## Ti₀.₅₁Hf₀.₂₆Nb₀.₁₈Al₀.₀₅ glass
r²SCAN results
remark: a learned potential made the glass; some cells are partly ordered; not converged
300 K thermopower: 2.0 uV/K

## amorphous Hf58Cu42
r²SCAN results
remark: a learned potential made the glass; not converged
300 K thermopower: 3.5 uV/K

## Al₀.₇₅Y₀.₁₃₃Ni₀.₁₁₇ glass
r²SCAN results
remark: a learned potential made the glass; not converged
300 K thermopower: -0.1 uV/K

## W₀.₅₉Cu₀.₄₁ glass
r²SCAN results
remark: a learned potential made the glass; not converged
300 K thermopower: -0.4 uV/K

## amorphous Mo₀.₅₄B₀.₄P₀.₀₆
r²SCAN results
remark: a learned potential made the glass; not converged
300 K thermopower: -1.8 uV/K

## W₀.₇₇Cu₀.₂₃ glass
r²SCAN results
remark: a learned potential made the glass; some cells are partly ordered; not converged
300 K thermopower: 2.9 uV/K

## amorphous Ni₀.₅₄Si₀.₃₄B₀.₁₂
r²SCAN results
remark: a learned potential made the glass; not converged
300 K thermopower: -1.4 uV/K

## Ti₀.₅₉Ta₀.₃₃Ni₀.₀₈ glass
r²SCAN results
remark: a learned potential made the glass; some cells are partly ordered; not converged
300 K thermopower: 4.0 uV/K

## amorphous Cu₀.₆₃Ti₀.₁₄Ni₀.₀₇N₀.₁₆
r²SCAN results
remark: a learned potential made the glass; the alloy has partly unmixed; some cells are partly ordered; not converged
300 K thermopower: -1.7 uV/K

## amorphous W64Ni36
r²SCAN results
remark: a learned potential made the glass; some cells are partly ordered; not converged
300 K thermopower: 2.5 uV/K

## Cu₀.₆₁Si₀.₃₉ glass
r²SCAN results
remark: a learned potential made the glass; some cells are partly ordered; not converged
300 K thermopower: 7.6 uV/K

## Ca–Al glass (80 at.% Ca and 20 at.% Al)
r²SCAN results
remark: a learned potential made the glass; not converged
300 K thermopower: 3.5 uV/K